## SrMg₂Hg₆ intermetallic (space group Immm, no. 71), +2.4% biaxial strain in the (001) plane
PBEsol results
remark: doubtful
total energy per atom referenced to zero strain: 3.840 meV atom⁻¹

## orthorhombic cesium lead bromide (space group Pnma, no. 62), +1% uniaxial strain along [001]
r²SCAN results
total energy per atom referenced to zero strain: 0.184 meV atom⁻¹
uniaxial stress σ (positive in tension): 0.177 GPa

## β-indium monoselenide, +3.6% shear strain between [1-100] and [11-20]
r²SCAN+D3(BJ) results
total energy per atom referenced to zero strain: 2.815 meV atom⁻¹
shear stress σ_s: 0.842 GPa

## zirconium nickel gallium antimonide (Zr₂Ni₄GaSb) (space group P3̄m1, no. 164), +1% uniaxial strain along [1-100]
MACE-MPA-0 (machine-learned potential) results
total energy per atom referenced to zero strain: 0.869 meV atom⁻¹
uniaxial stress σ (positive in tension): 1.804 GPa